We ran RPBE on rescaled rev-vdW-DF2 geometries on the Cu_Al defect 2.2 Å beneath the Al/Rh-terminated (110) surface of RhAl (remark: the same calculation in rev-vdW-DF2 missed its lab check on pure metals; run without spin, though it may be magnetic) and found that its substitutional energy of Cu at the Al site (μ_Cu and μ_Al from the pure solids) is 1.96 eV and its solute segregation energy (zero at the corresponding site 4.3 Å deep, negative where this site is more stable) is 0.19 eV.

When Cu_Ir in IrAl(110) (Al/Ir-terminated, site depth 2.3 Å) is calculated with r2SCAN+rVV10 on rescaled rev-vdW-DF2 geometries (remark: the same calculation in rev-vdW-DF2 missed its lab check on pure metals), the substitutional energy of Cu at the Ir site (μ_Cu and μ_Ir from the pure solids) is 1.26 eV and the solute segregation energy (zero at the corresponding site 4.4 Å deep, negative where this site is more stable) is -0.42 eV.

We ran rev-vdW-DF2 on a single B-for-Nb substitution 3.3 Å under the terminating Si plane of NbSi2(10-12) (B relaxes off the site) (remark: this method missed its lab check on pure metals; metastable, as the impurity lies lower away from the site) and found that its ΔE_sub (B from BH3(g) − 3/2 H2(g), Nb to Nb(s)) is 2.82 eV.

We ran RPBE on rescaled rev-vdW-DF2 geometries on one Sb atom replacing one Si atom 1.5 Å under the Si-terminated (111) face of CoSi2 (remark: the same calculation in rev-vdW-DF2 missed its lab check on pure metals; the thin clean slab is slightly more stable with its upper planes slid; metastable, as the impurity lies lower away from the site) and found that its ΔE_sub (Sb from SbH3(g) − 3/2 H2(g), Si to Si(s)) is 0.72 eV and its solute segregation energy (zero at the corresponding site 6.1 Å deep, negative where this site is more stable) is 0.00 eV.

We ran r2SCAN+rVV10 on rescaled rev-vdW-DF2 geometries on Sb in place of one Al atom 2.5 Å below the Al/Sc-terminated Al3Sc(111) surface (remark: the same calculation in rev-vdW-DF2 missed its lab check on pure metals) and found that its ΔE_sub (Sb from SbH3(g) − 3/2 H2(g), Al to Al(s)) is -1.18 eV and its solute segregation energy (zero at the corresponding site 4.9 Å deep, negative where this site is more stable) is -0.28 eV.

When Cl in place of one Si atom 0.6 Å below the Si-terminated hexagonal MoSi2(10-11) surface (Cl relaxes off the site) is calculated with rev-vdW-DF2 (remark: this method missed its lab check on pure metals), the E_sub (Cl from HCl(g) − ½H2(g), Si to Si(s)) is -0.25 eV and the solute segregation energy (zero at the corresponding site 4.5 Å deep, negative where this site is more stable) is -4.27 eV.

We ran BEEF-vdW on rescaled rev-vdW-DF2 geometries on N in place of one Zr atom 1.1 Å below the Si-terminated ZrSi2(021) surface (axes c < a < b, N relaxes off the site) (remark: the same calculation in rev-vdW-DF2 missed its lab check on pure metals; metastable, as a structure with a displaced host atom lies lower) and found that its ΔE_sub (N from NH3(g) − 3/2 H2(g), Zr to Zr(s)) is 3.36 eV and its solute segregation energy (zero at the corresponding site 4.6 Å deep, negative where this site is more stable) is -1.26 eV.

We ran r2SCAN+rVV10 on rescaled rev-vdW-DF2 geometries on Pd in place of one Ru atom 4.3 Å below the Al-terminated RuAl(100) surface (remark: the same calculation in rev-vdW-DF2 missed its lab check on pure metals) and found that its substitutional energy of Pd at the Ru site (μ_Pd and μ_Ru from the pure solids) is -1.01 eV.

When the Ga_Al defect 2.1 Å beneath the Al/Co-terminated (110) surface of CoAl is calculated with BEEF-vdW on rescaled rev-vdW-DF2 geometries (remark: the same calculation in rev-vdW-DF2 missed its lab check on pure metals; run without spin, though it may be magnetic), the ΔE_sub (Ga from GaH3(g) − 3/2 H2(g), Al to Al(s)) is -0.70 eV and the solute segregation energy (zero at the corresponding site 4.1 Å deep, negative where this site is more stable) is -0.05 eV.

We ran RPBE on rescaled rev-vdW-DF2 geometries on N_Al in the surface plane of γ-TiAl(110) (Al termination) (indices of the four-atom cell, N relaxes off the site) (remark: the same calculation in rev-vdW-DF2 missed its lab check on pure metals) and found that its ΔE_sub (N from NH3(g) − 3/2 H2(g), Al to Al(s)) is 0.83 eV and its solute segregation energy (zero at the corresponding site 5.5 Å deep, negative where this site is more stable) is -0.36 eV.

When Pt in place of one Si atom 3.1 Å below the Ni-terminated δ-Ni2Si(100) surface (axes b < a < c) is calculated with rev-vdW-DF2 (remark: this method missed its lab check on pure metals; the clean slab may be magnetic; a whole plane shifted sideways, so it may depend on the slab's size), the substitutional energy of Pt at the Si site (μ_Pt and μ_Si from the pure solids) is 2.08 eV.

We ran r2SCAN+rVV10 on rescaled rev-vdW-DF2 geometries on one P dopant at a first-layer W lattice site of the W(110) slab (remark: the same calculation in rev-vdW-DF2 missed its lab check on pure metals) and found that its ΔE_sub (P from PH3(g) − 3/2 H2(g), W to W(s)) is -1.39 eV and its solute segregation energy (zero at the corresponding site 4.4 Å deep, negative where this site is more stable) is -2.74 eV.

We ran rev-vdW-DF2 on Zn substituting for one Si atom in the top layer of the Ni/Si-terminated NiSi(111) surface (axes b < a < c) (remark: this method missed its lab check on pure metals) and found that its substitutional energy of Zn at the Si site (μ_Zn and μ_Si from the pure solids) is 0.18 eV and its solute segregation energy (zero at the corresponding site 4.9 Å deep, negative where this site is more stable) is -0.47 eV.

When one Al dopant at a first-layer Mo lattice site of the Mo(100) slab is calculated with r2SCAN+rVV10 on rescaled rev-vdW-DF2 geometries (remark: the same calculation in rev-vdW-DF2 missed its lab check on pure metals), the substitutional energy of Al at the Mo site (μ_Al and μ_Mo from the pure solids) is -1.60 eV and the solute segregation energy (zero at the corresponding site 4.6 Å deep, negative where this site is more stable) is -1.45 eV.

We ran r2SCAN+rVV10 on rescaled rev-vdW-DF2 geometries on Ru(10-10) with one Ru atom 4.6 Å below the surface replaced by O (O relaxes off the site) (remark: the same calculation in rev-vdW-DF2 missed its lab check on pure metals) and found that its E_f(O_Ru) referenced to H2O(g) − H2(g) and solid Ru is 3.80 eV.

When Cu(110) with one Cu atom 1.2 Å below the surface replaced by As (As relaxes off the site) is calculated with RPBE on rescaled rev-vdW-DF2 geometries (remark: the same calculation in rev-vdW-DF2 missed its lab check on pure metals), the ΔE_sub (As from AsH3(g) − 3/2 H2(g), Cu to Cu(s)) is -0.68 eV and the solute segregation energy (zero at the corresponding site 3.7 Å deep, negative where this site is more stable) is -0.61 eV.